C$_{12}$H$_{13}$F$_3$N$_2$O$_5$ [P1] / r2SCAN+rVV10 / m$_e$* (DOS): 5.5 m₀ / effective density of states in the conduction band at 300 K: 3.2e+20 cm^-3 / gap to the next-higher conduction band: 0.16 eV / hole effective mass m$_p$*: 14 m₀ / hole DOS mass m$_{dh}$: 13 m₀ / 300 K effective density of valence-band states N$_V$: 1.1e+21 cm^-3
GaLaRb$_2$O$_4$ [I-4] / r²SCAN / effective mass of electrons: 0.48 m₀
BiAgSrF$_6$ [P4$_2$nm] / r²SCAN / E$_{hull}$: 107 meV per atom / cohesive energy E$_c$: 4.09 eV/atom / density: 5.16 g/cm³ / formation enthalpy with spin-orbit coupling: -2.670 eV/atom
ordered Mg$_{0.75}$Hg$_{0.25}$Se [P-43m] / r2SCAN+rVV10 / elastic constant C$_{11}$: 62.8 GPa / elastic constant C$_{12}$: 45.2 GPa / elastic constant C$_{44}$: 23.4 GPa